Computed values

Within DFT-PBEsol, wurtzite GaN alloyed with Sc at 16.7% of the cation sites ((0001) film at +1% biaxial strain, one quasi-random Ga40Sc8N48 cell, single domain) (remark: not checked against measurements) is found to have a stiffness coefficient C11 of 289 GPa, a stiffness coefficient C12 of 122 GPa, a stiffness coefficient C13 of 106 GPa, a stiffness coefficient C33 of 274 GPa and a stiffness coefficient C44 of 82 GPa.
Within RPBE//rev-vdW-DF2, H/Rh(111) adlayer system with atomic H (1.01 nm² cell) is found to have a mean formation energy per adsorbate at 1.0 per nm², against H2(g) of -0.37 eV, a mean formation energy per adsorbate at 4.0 per nm², against H2(g) of -0.37 eV, a mean formation energy per adsorbate at 6.0 per nm², against H2(g) of -0.36 eV, a mean formation energy per adsorbate at 7.9 per nm², against H2(g) of -0.36 eV, a mean formation energy per adsorbate at 9.9 per nm², against H2(g) of -0.35 eV and a mean formation energy per adsorbate at 11.9 per nm², against H2(g) of -0.35 eV.
Within HSE06 (relaxed in HSE06), fluorine substituting for oxygen in amorphous InGaZnO4 generated with a cooling rate of 3 K/ps (at an O site originally bonded to Zn at 1.96 Å, Ga at 2.02 Å, In at 2.19 Å, In at 2.26 Å, Fermi level at the conduction band minimum, against ½F2 and ½O2) (remark: a learned potential made the glass; not checked against measurements; one site in one model) is found to have a defect formation energy E^f[X^q] for q = +1 of -0.60 eV and a defect formation energy E^f[X^q] for q = -1 of 0.46 eV.
Within harmonic transition-state theory on r2SCAN+rVV10//rev-vdW-DF2, the reaction Mo((CH3)3CN)2(N(CH3)2)2* → Mo((CH3)3CN)2(CH3NCH2)(N(CH3)2)* + H* on Mo(110) precovered with 9.1 O per nm² (1.75 nm² cell) (remark: the same calculation in rev-vdW-DF2 missed its lab check on clean surfaces' barriers; the barrier may be too high, as the path starts above the reactants' lowest state; the layer rearranges into a higher form than its reference, and a lower one may exist; may be too fast, as any rise to the separated fragments isn't counted) is found to have a log10 γ (reaction probability per gas-phase collision with the surface, no blocking by the layer, 300 °C) of 0.0.